Within ωB97M-V/SMD//B3LYP-D4 with no outer waters, [Ba(H₃SiO₄)(H₂O)₈]+ in aqueous media (capped square antiprismatic, singlet, ligand bound by 1 OH, protonated at O ×2 and coordinated O; ligand, in any protonation state: silicate) is found to have a Ba partial atomic charge (IAO) of 1.83 e, a H₃SiO₄ ligand charge (IAO) of -0.75 e, an IAO group charge averaged over the water ligands of -0.01 e and an intrinsic atomic orbital (IAO) charge of the most positive hydrogen of 0.423 e.